DFT results

compound & space group & method & elastic shear modulus [GPa] & Young modulus [GPa] & Poisson's coefficient ν & density [g/cc] & hydrostatic bulk modulus [GPa] & universal elastic anisotropy index & observed \\
\hline
ordered FeGa$_{0.2}$Al$_{0.8}$ & P4/mmm & r²SCAN & 81.4 & 205 & 0.26 & 5.93 & 141 & 1.9 & - \\
Fe2Pt3Zn & P4/mmm & r²SCAN & 84.7 & 224 & 0.32 & 15.1 & 211 & 0.50 & - \\
HgGaCl$_{3}$ & P2$_{1}$ & r2SCAN+rVV10 & 8.8 & 22.2 & 0.27 & 4.95 & 14.1 & 3.0 & - \\
Pd$_{5}$PtCu$_{6}$ & Cmmm & r²SCAN & 50.1 & 138 & 0.37 & 11.6 & 180 & 4.8 & - \\
Dy2MgSi2 & P4/mbm & r²SCAN & 65.3 & 155 & 0.19 & 6.25 & 83.0 & 0.48 & - \\
Ca$_{3}$PBr$_{3}$ & I4$_{1}$32 & r2SCAN+rVV10 & 19.7 & 48.1 & 0.22 & 3.24 & 28.6 & 0.47 & - \\
Li4Ga3Si3O12Br & P-43n & r²SCAN & 31.4 & 80.0 & 0.27 & 3.15 & 59.1 & 0.46 & - \\
La$_{2}$CoNi$_{3}$ & R$\bar{3}$m & r²SCAN & 23.9 & 66.1 & 0.38 & 8.70 & 93.3 & 0.21 & - \\
Dy$_{5}$Mg$_{24}$ & I$\bar{4}$3m & r²SCAN & 23.9 & 60.2 & 0.26 & 3.28 & 41.9 & 0.24 & - \\
yttrium molybdate & Pba2 & r²SCAN & 31.7 & 77.6 & 0.23 & 3.86 & 45.6 & 0.15 & Y2Mo3O12 (tetragonal, P-421m): density 4.79 g/cm³ \\
Ta$_{2}$Be$_{17}$ & R$\bar{3}$m & r²SCAN & 168 & 366 & 0.09 & 5.14 & 148 & 0.02 & Young's modulus 310 GPa (266 K), density 5.041 g/cm³ (X-ray density) \\
Pr$_{2}$Mo$_{4}$O$_{15}$ & P$\bar{1}$ & r²SCAN & 20.5 & 54.6 & 0.33 & 4.59 & 50.5 & 1.8 & - \\
DyCu4Al8 & I4/mmm & r²SCAN & 73.3 & 181 & 0.24 & 5.41 & 115 & 0.03 & - \\
Ru$_{4}$AuGa$_{5}$ & P4/mmm & r²SCAN & 66.2 & 178 & 0.35 & 11.2 & 194 & 0.34 & - \\
SrLa$_{2}$HfO$_{6}$ & R3 & r²SCAN & 49.4 & 129 & 0.31 & 6.69 & 102 & 0.53 & - \\
InSnMoO$_{6}$ & P4$_{2}$nm & r2SCAN+U & 94.1 & 246 & 0.31 & 6.52 & 210 & 1.3 & - \\